Ni4Ir3W (I4/mmm, no. 139), on the lattice of WCo3Ni4
functional: r2SCAN
density of electronic states g(E) within roughly 0.2 eV on either side of the Fermi level: 0.789 states/eV per atom

AgCu2Sb (P4/mmm, no. 123)
functional: PBEsol
density of electronic states g(E) within roughly 0.2 eV on either side of the Fermi level: 0.296 states/eV per atom
G_VRH: 29.77 GPa
modulus of elasticity (Hill average): 82.35 GPa
C11: 167.3 GPa
C12: 91.62 GPa
C13: 97.17 GPa

C2CuN2Se2 (C2/m, no. 12), at 2 GPa
functional: optB88-vdW
remark: doubtful
density of electronic states g(E) within roughly 0.2 eV on either side of the Fermi level: 0.328 states/eV per atom
maximum atom-resolved spin moment: 0.000 Bohr magnetons

In2Co2Pd3 (C2/m, no. 12), -3% biaxial strain in the (100) plane
functional: PBEsol
remark: doubtful: the average over energy may be far from the value at the Fermi level itself, and can even change the other way
density of electronic states g(E) within roughly 0.2 eV on either side of the Fermi level: 0.842 states/eV per atom

Ag2Pd5As (I4/mmm, no. 139), -0.75% biaxial strain in the (110) plane
functional: r2SCAN
density of electronic states g(E) within roughly 0.2 eV on either side of the Fermi level: 0.456 states/eV per atom
strain energy per atom: 0.378 meV per atom
average in-plane normal stress (+ tensile, − compressive): -0.518 GPa

Mn2Fe3Ni2 (I4mm)
functional: r2SCAN
remark: doubtful: the cells may be in different spin or electronic states, so their differences needn't come from the stated change
density of electronic states g(E) within roughly 0.2 eV on either side of the Fermi level: 0.848 states/eV per atom
spin polarization ratio near the Fermi energy: -13.57 %
maximum atom-resolved spin moment: 3.031 Bohr magnetons

Cd2OSe (P4/nmm)
functional: WC
density of electronic states g(E) within roughly 0.2 eV on either side of the Fermi level: 0.197 states/eV per atom

Ti3Si (Fm-3m)
functional: revTPSS
density of electronic states g(E) within roughly 0.2 eV on either side of the Fermi level: 0.853 states/eV per atom
mean Fermi velocity ⟨v_F⟩: 2.331 10⁵ m/s
spin polarization ratio near the Fermi energy: -34.23 %
maximum atom-resolved spin moment: 0.890 Bohr magnetons

B2 GaCo, +1.5% biaxial strain in the (111) plane, other dimensions held
functional: HSE06
density of electronic states g(E) within roughly 0.2 eV on either side of the Fermi level: 0.280 states/eV per atom
mean Fermi velocity ⟨v_F⟩: 3.560 10⁵ m/s
strain energy per atom: 7.225 meV per atom
average in-plane normal stress (+ tensile, − compressive): 6.501 GPa

GaIn3O (Pm-3m, no. 221)
functional: WC
density of electronic states g(E) within roughly 0.2 eV on either side of the Fermi level: 0.583 states/eV per atom

Sc4FePt (P4/mmm)
functional: LDA
density of electronic states g(E) within roughly 0.2 eV on either side of the Fermi level: 1.018 states/eV per atom

orthorhombic PdTi martensite, -3.6% uniaxial strain along [100]
functional: rSCAN
density of electronic states g(E) within roughly 0.2 eV on either side of the Fermi level: 1.028 states/eV per atom
mean Fermi velocity ⟨v_F⟩: 3.127 10⁵ m/s

W3Si2 (P4/mbm, no. 127), on the lattice of Nb3Si2
functional: r2SCAN
density of electronic states g(E) within roughly 0.2 eV on either side of the Fermi level: 0.623 states/eV per atom
G_VRH: 57.89 GPa
modulus of elasticity (Hill average): 155.2 GPa
C11: 227.6 GPa
C12: 145.4 GPa
C13: 132.3 GPa

Sn3Se5Te (Cm, no. 8)
functional: r2SCAN+D3(BJ)
density of electronic states g(E) within roughly 0.2 eV on either side of the Fermi level: 0.448 states/eV per atom

CoPb2SbO6 (Fm-3m, no. 225)
functional: r2SCAN
density of electronic states g(E) within roughly 0.2 eV on either side of the Fermi level: 0.516 states/eV per atom
spin polarization ratio near the Fermi energy: -99.96 %
maximum atom-resolved spin moment: 3.014 Bohr magnetons

Ru3V2Y (P4/mmm, no. 123), at 3 GPa
functional: r2SCAN-L
remark: doubtful: the average over energy may be far from the value at the Fermi level itself, and can even change the other way
density of electronic states g(E) within roughly 0.2 eV on either side of the Fermi level: 0.854 states/eV per atom